Computed values

Crystal & Symmetry & Case & Theory & Remark & Surface energy σ [J m⁻²] & experiment \\
\hline
ordered Ge0.5SiSn0.5C & Cm & (010) slab, d_slab = 7.0 Å & PBEsol & doubtful: it includes the strain energy of another functional's geometry & 1.41 & - \\
FeNi3 & I4/mmm & (100) slab, d_slab = 7.1 Å & PBEsol & doubtful: it includes the strain energy of another functional's geometry & 2.95 & - \\
InCa2 & Pnma & (010) slab, d_slab = 8.0 Å & WC & doubtful: it includes the strain energy of another functional's geometry & 0.83 & - \\
ordered Mg0.25Zn0.75O & Cm & (010) slab, d_slab = 4.9 Å & PBE & - & 1.03 & - \\
In3GaAlAs5 & R3m & (11-20) surface, 4.2 Å film & MACE-MPA-0 (machine-learned potential) & - & 0.42 & - \\
rock-salt ScN & - & (110) slab, d_slab = 9.5 Å & PBEsol & - & 2.87 & - \\
Ga4AlAs5 & Cm & (010) surface, 6.0 Å film & PET-OMat-S (machine-learned potential) & - & 0.62 & - \\
Ni2SbAs & P-6m2 & (11-20) surface, 5.6 Å film & LDA & doubtful: it includes the strain energy of another functional's geometry & 1.34 & - \\
TiZrPbSrO6 & I-4 & (100) slab, d_slab = 5.7 Å & revPBE & doubtful: it includes the strain energy of another functional's geometry & 0.64 & - \\
HgZnS2 & R3m & (11-20) surface, 8.1 Å film & PBE & - & 0.21 & - \\
C54 TiGe2 & - & (100) slab, d_slab = 3.7 Å & MACE-MPA-0 (machine-learned potential) & - & 1.36 & - \\
Ni & - & (111) slab, d_slab = 10.0 Å & EAM (force field) & - & 1.62 & Ni (Fm-3m): mean surface energy = 2.28 J/m² \\